First-principles data

Calculations on CeBiNSe2 (space group P4/nmm) with r²SCAN+rVV10 yield a ρ of 7.25 g/cm³, an energy relative to the most stable decomposition products of 28 meV/atom and a cohesive energy per atom of 4.58 eV per atom.
Calculations on rhombohedral ordered Cs<sub>0.8</sub>K<sub>0.2</sub>F (space group #166) with HSE06 hybrid DFT yield an E<sub>form</sub> of -2.70 eV per atom.